First-principles data

| Crystal | Space group | Theory | Result | experiment |
|---|---|---|---|---|
| trigonal Zr$_3$Cu$_2$As$_2$Te$_2$ | P$\bar{3}$m1 | DFT (PBEsol) | ρ$_{calc}$ 7.28 g/cm^3; total DOS at the Fermi energy 0.59 per eV per atom | - |
| cubic Zr$_3$SnB | Pm$\bar{3}$m | r²SCAN+rVV10 | ρ$_{calc}$ 6.76 g/cm^3; E$_{hull}$ (compound itself excluded from the hull) 118 meV atom⁻¹; cohesive energy (E$_{coh}$) 6.11 eV atom⁻¹; total DOS at the Fermi energy 0.49 per eV per atom | - |
| BiCd2GaO6 | R3 | r2SCAN meta-GGA | ρ$_{calc}$ 7.85 g/cm^3; E$_{hull}$ (compound itself excluded from the hull) 50 meV atom⁻¹; cohesive energy (E$_{coh}$) 3.73 eV atom⁻¹ | - |
| LaYAc2O6 | P21/c | r2SCAN meta-GGA | ρ$_{calc}$ 7.57 g/cm^3; E$_{hull}$ (compound itself excluded from the hull) 41 meV atom⁻¹; cohesive energy (E$_{coh}$) 6.87 eV atom⁻¹ | - |
| rhombohedral Cu$_2$Hf$_5$S$_{12}$ | R$\bar{3}$m | r2SCAN meta-GGA | ρ$_{calc}$ 5.48 g/cm^3; E$_{hull}$ (compound itself excluded from the hull) 28 meV atom⁻¹; cohesive energy (E$_{coh}$) 5.41 eV atom⁻¹; total DOS at the Fermi energy 0.20 per eV per atom | - |
| LaAu | Pm-3m | DFT (PBE) | ρ$_{calc}$ 10.27 g/cm^3; E$_{hull}$ (compound itself excluded from the hull) 49 meV atom⁻¹; cohesive energy (E$_{coh}$) 4.42 eV atom⁻¹; total DOS at the Fermi energy 0.90 per eV per atom | - |
| rhombohedral Lu$_2$CBr$_2$ | R$\bar{3}$m | r²SCAN+rVV10 | ρ$_{calc}$ 7.90 g/cm^3; E$_{hull}$ (compound itself excluded from the hull) -76 meV atom⁻¹; cohesive energy (E$_{coh}$) 5.52 eV atom⁻¹ | - |
| Ca26AgS27 | I4/mmm | r2SCAN meta-GGA | ρ$_{calc}$ 2.70 g/cm^3; E$_{hull}$ (compound itself excluded from the hull) 21 meV atom⁻¹; cohesive energy (E$_{coh}$) 4.89 eV atom⁻¹ | - |
| CdBeAl2Se5 | P1 | r²SCAN+rVV10 | ρ$_{calc}$ 4.48 g/cm^3; E$_{hull}$ (compound itself excluded from the hull) 36 meV atom⁻¹; cohesive energy (E$_{coh}$) 3.83 eV atom⁻¹ | - |
| Ba4Ge4H | Pmmn | r²SCAN+rVV10 | ρ$_{calc}$ 5.24 g/cm^3; E$_{hull}$ (compound itself excluded from the hull) 32 meV atom⁻¹; cohesive energy (E$_{coh}$) 3.74 eV atom⁻¹; total DOS at the Fermi energy 0.38 per eV per atom | - |
| SrMg2Bi2 | P-3m1 | r2SCAN meta-GGA | ρ$_{calc}$ 5.74 g/cm^3; E$_{hull}$ (compound itself excluded from the hull) -107 meV atom⁻¹; cohesive energy (E$_{coh}$) 2.72 eV atom⁻¹ | - |
| Ba5Nb2O10 | Cmc21 | r2SCAN meta-GGA | ρ$_{calc}$ 5.88 g/cm^3; cohesive energy (E$_{coh}$) 6.12 eV atom⁻¹ | - |
| tetragonal Y$_2$WO$_6$ | P$\bar{4}$2$_1$m | r2SCAN meta-GGA | ρ$_{calc}$ 6.52 g/cm^3; cohesive energy (E$_{coh}$) 6.98 eV atom⁻¹ | Y2WO6 (P21/m): density = 6630 kg/m³ |
| tetragonal TiCoGa$_4$Ge | P4/mmm | BEEF-vdW | ρ$_{calc}$ 6.81 g/cm^3; total DOS at the Fermi energy 0.45 per eV per atom | - |
| monoclinic Ag$_2$SiSe$_3$ | C2/m | r²SCAN+rVV10 | ρ$_{calc}$ 5.52 g/cm^3; E$_{hull}$ (compound itself excluded from the hull) 68 meV atom⁻¹; cohesive energy (E$_{coh}$) 3.48 eV atom⁻¹ | - |
| tetragonal CaRuSi | P4/nmm | r2SCAN meta-GGA | ρ$_{calc}$ 4.68 g/cm^3; E$_{hull}$ (compound itself excluded from the hull) -66 meV atom⁻¹; cohesive energy (E$_{coh}$) 5.07 eV atom⁻¹; total DOS at the Fermi energy 0.32 per eV per atom | - |
| rhombohedral SrNpN$_2$ | R$\bar{3}$m | r2SCAN meta-GGA | ρ$_{calc}$ 8.85 g/cm^3; E$_{hull}$ (compound itself excluded from the hull) -49 meV atom⁻¹; cohesive energy (E$_{coh}$) 5.32 eV atom⁻¹; total DOS at the Fermi energy 0.33 per eV per atom | - |
| rhombohedral LiOCN | R3m | r2SCAN meta-GGA | ρ$_{calc}$ 1.89 g/cm^3; E$_{hull}$ (compound itself excluded from the hull) 104 meV atom⁻¹; cohesive energy (E$_{coh}$) 5.28 eV atom⁻¹ | - |
| tetragonal La$_2$RuTl | P4/mmm | r²SCAN+rVV10 | ρ$_{calc}$ 9.19 g/cm^3; E$_{hull}$ (compound itself excluded from the hull) 62 meV atom⁻¹; cohesive energy (E$_{coh}$) 4.72 eV atom⁻¹; total DOS at the Fermi energy 0.67 per eV per atom | - |
| BaTh2IrPt2 | Cmcm | DFT (PBE) | ρ$_{calc}$ 12.42 g/cm^3; cohesive energy (E$_{coh}$) 6.38 eV atom⁻¹; total DOS at the Fermi energy 0.71 per eV per atom | - |
| RbLiSc2O4 | R3m | r2SCAN meta-GGA | ρ$_{calc}$ 3.99 g/cm^3; E$_{hull}$ (compound itself excluded from the hull) 49 meV atom⁻¹; cohesive energy (E$_{coh}$) 5.76 eV atom⁻¹ | - |
| hexagonal YNi$_2$Ir$_3$ | P6/mmm | r2SCAN meta-GGA | ρ$_{calc}$ 13.89 g/cm^3; cohesive energy (E$_{coh}$) 6.24 eV atom⁻¹; total DOS at the Fermi energy 0.77 per eV per atom | - |
| monoclinic Li$_{11}$Ir$_7$Pt$_4$Ga$_{22}$ | C2/m | BEEF-vdW | ρ$_{calc}$ 9.61 g/cm^3; total DOS at the Fermi energy 0.35 per eV per atom | - |
| AlB2-type YB2 | P6/mmm | DFT (PBE) | ρ$_{calc}$ 5.06 g/cm^3; E$_{hull}$ (compound itself excluded from the hull) -3 meV atom⁻¹; cohesive energy (E$_{coh}$) 6.14 eV atom⁻¹; total DOS at the Fermi energy 0.32 per eV per atom | density = 5.07 g/cm³ (AlB2 type, calculated from lattice constants, X-ray density) |
| trigonal TlYTe$_2$ | P$\bar{3}$m1 | r²SCAN+rVV10 | ρ$_{calc}$ 6.56 g/cm^3; E$_{hull}$ (compound itself excluded from the hull) 31 meV atom⁻¹; cohesive energy (E$_{coh}$) 4.14 eV atom⁻¹ | TlYTe2 (α-NaFeO2 type, R-3m): density = 6.49 g/cm³ (X-ray density) |
| rhombohedral Li$_2$Sr$_3$P$_2$ | R$\bar{3}$m | BEEF-vdW | ρ$_{calc}$ 2.92 g/cm^3; total DOS at the Fermi energy 0.16 per eV per atom | - |
| orthorhombic Ti$_2$AlSi$_3$ | Amm2 | r2SCAN meta-GGA | ρ$_{calc}$ 3.94 g/cm^3; E$_{hull}$ (compound itself excluded from the hull) 7 meV atom⁻¹; cohesive energy (E$_{coh}$) 5.05 eV atom⁻¹; total DOS at the Fermi energy 0.33 per eV per atom | - |
| monoclinic Ge$_5$O$_6$F$_8$ | C2/m | r²SCAN+rVV10 | ρ$_{calc}$ 5.24 g/cm^3; E$_{hull}$ (compound itself excluded from the hull) 22 meV atom⁻¹; cohesive energy (E$_{coh}$) 4.57 eV atom⁻¹ | - |
| orthorhombic CaPoO$_3$ | Pnma | r2SCAN meta-GGA | ρ$_{calc}$ 6.74 g/cm^3; E$_{hull}$ (compound itself excluded from the hull) 54 meV atom⁻¹; cohesive energy (E$_{coh}$) 4.51 eV atom⁻¹ | - |
| orthorhombic Tb$_2$Ir$_3$Si$_5$ | Ibam | r2SCAN meta-GGA | ρ$_{calc}$ 10.40 g/cm^3; E$_{hull}$ (compound itself excluded from the hull) -46 meV atom⁻¹; total DOS at the Fermi energy 0.33 per eV per atom | - |
| orthorhombic Nd$_4$Ni$_2$PbSb$_3$ | Cmm2 | r2SCAN meta-GGA | ρ$_{calc}$ 7.78 g/cm^3; E$_{hull}$ (compound itself excluded from the hull) 42 meV atom⁻¹; total DOS at the Fermi energy 0.36 per eV per atom | - |
| CrVO4-type InPO$_4$ | Cmcm | r2SCAN meta-GGA | ρ$_{calc}$ 4.78 g/cm^3; E$_{hull}$ (compound itself excluded from the hull) -60 meV atom⁻¹; cohesive energy (E$_{coh}$) 5.11 eV atom⁻¹ | density = 4.9 g/cm³ (orthorhombic, 298 K) |